Calculated properties

AlLaOSe2 in C2/m, #12 was studied in HSE06, where its theoretical band gap equals 1.44 eV. Within r2SCAN, a Sb substitutional on Se (site 2 of 3) in Sn4SrSe5 in C2/m, #12 (1 out of 15) (remark: doubtful: the cells may differ in a second way, such as a distortion that only some of them made, so their differences needn't come from the stated change) is found to have a lattice constant a of 7.482 Å, a lattice constant b of 21.85 Å, a lattice constant c of 4.354 Å and a change in volume per atom of 2.288 %. Within HSE06+D3, a 2D sheet of ordered ReSe0.5Te1.5 in P-1, #2 (layer count 2) is found to have a mean distance to the nearest neighbour of 2.555 Å, a height between the outermost atoms of 10.57 Å and a mean spacing of the layers of 6.866 Å. Within revTPSS, a neutral Zr interstitial in Zr3TiWSi3 in P-6c2 (32-atom cell) is found to have a density of states within about 0.4 eV of the Fermi level of 0.574 states/eV per atom.